compound, space group, case, method, remark, result
CaMg3Si4O12, #5, hole transport, r2SCAN with spin–orbit coupling, -, highest power factor over relaxation time (300 K) 15 ×10¹⁰ W/(m K² s); highest power factor over relaxation time (600 K) 19 ×10¹⁰ W/(m K² s); highest power factor over relaxation time (900 K) 19 ×10¹⁰ W/(m K² s)
InOBr, Pmmn, at 600 K, r2SCAN+rVV10, -, lattice thermal conductivity (a) 3.2 W/(m K)
Rb2S3, #36, hole transport, HSE06 with spin–orbit coupling, -, Seebeck coefficient at 300 K (doping 1e+18 per cm³) 697 μV/K; Seebeck coefficient at 300 K (doping 1e+19 per cm³) 499 μV/K; Seebeck coefficient at 300 K (doping 1e+20 per cm³) 302 μV/K; Seebeck coefficient at 300 K (doping 1e+21 per cm³) 110 μV/K
BaTiSeS2, #20, -, r2SCAN, has imaginary modes; without LO-TO splitting, highest zone-center phonon 441 cm⁻¹
SnGe2As3, C2/m, -, r2SCAN+rVV10, "may be too low, without LO-TO splitting", highest phonon frequency 287 cm-1
BaAl2Si2O8, C2/c, -, r2SCAN, -, rms displacement along one axis at 298 K (Ba) 0.102 Å; rms displacement along one axis at 298 K (Al) 0.076 Å; rms displacement along one axis at 298 K (Si) 0.075 Å; rms displacement along one axis at 298 K (O) 0.105 Å
Mg3SnTe4, #13, -, r2SCAN+rVV10, -, vibrational free energy (50 K) 20 meV/atom; vibrational free energy (100 K) 14 meV/atom; vibrational free energy (200 K) -13 meV/atom; vibrational free energy (298 K) -52 meV/atom; vibrational free energy (600 K) -215 meV/atom; vibrational free energy (1000 K) -491 meV/atom
FeB4, Pnnm, -, r2SCAN, -, rms displacement along one axis at 0 K (Fe) 0.035 Å; rms displacement along one axis at 0 K (B) 0.053 Å
GeSbSe, #52, -, r2SCAN+rVV10, -, mean phonon frequency (Ge) 187 cm-1; mean phonon frequency (Sb) 115 cm-1; mean phonon frequency (Se) 133 cm-1
MgMn4O8, #7, -, r2SCAN+U and HSE06, signs depend on the cell's orientation, piezoelectric strain coefficient (d11) 0.1 pC/N; piezoelectric strain coefficient (d12) -1.2 pC/N; piezoelectric strain coefficient (d13) 0.5 pC/N; piezoelectric strain coefficient (d15) 1.6 pC/N; piezoelectric strain coefficient (d24) -1.9 pC/N; piezoelectric strain coefficient (d26) -0.8 pC/N
RbBS2, #167, hole transport, r2SCAN with spin–orbit coupling, -, Seebeck coefficient at 900 K (doping 1e+18 per cm³) 716 μV/K; Seebeck coefficient at 900 K (doping 1e+19 per cm³) 517 μV/K; Seebeck coefficient at 900 K (doping 1e+20 per cm³) 320 μV/K; Seebeck coefficient at 900 K (doping 1e+21 per cm³) 131 μV/K
BaZnCl4, #60, -, r2SCAN+rVV10, -, isochoric specific heat at 298 K 0.412 J/(g K)
Sn2Sb2Se5, #164, -, r2SCAN+rVV10, "may be too low, without LO-TO splitting", highest phonon frequency 193 cm-1
Li2SrNiH6, #12, -, r2SCAN, -, nearest neighbours (Ni–H) 1.51 Å; nearest neighbours (Li–H) 1.81 Å; nearest neighbours (Sr–H) 2.46 Å
Ag2GeTeO6, #163, temperature: 300 K, r2SCAN, -, frequency below which heat is carried (50%) 169 cm-1; frequency below which heat is carried (90%) 345 cm-1
Mg2Al3TiS8, #166, -, r2SCAN, -, "rms displacement at 298 K (S, c) 0.089 Å; rms displacement at 298 K (S, perpendicular to c) 0.090 Å"